First-principles data

With PBE+D3(BJ), we obtain for AgIn2Sn2 (#107) (-1.5% biaxial strain in the (001) plane) an electronic density of states near the Fermi level (within about 0.2 eV) of 0.459 states/eV per atom, a strain energy of 1.701 meV/atom and a direction-averaged in-plane stress σip (positive for tension) of -0.510 GPa. Calculations on gamma′-Fe4C (#221) (+1.5% uniaxial strain along [111]) with GGA-PBE yield an electronic density of states near the Fermi level (within about 0.2 eV) of 1.052 states/eV per atom, a DOS spin polarization near EF of -69.02 %, a largest atomic spin magnetic moment of 3.029 μ_B, a strain energy of 0.531 meV/atom and a stress along the uniaxial loading direction (positive for tension) of 1.381 GPa. With GGA-PBE, we obtain for CoNi3GeSi3 (#6) an electronic density of states near the Fermi level (within about 0.2 eV) of 0.299 states/eV per atom. Calculations on TaNbW2 (C2/m) with r²SCAN yield an electronic density of states near the Fermi level (within about 0.2 eV) of 0.677 states/eV per atom and an average Fermi velocity of 6.604 10⁵ m/s.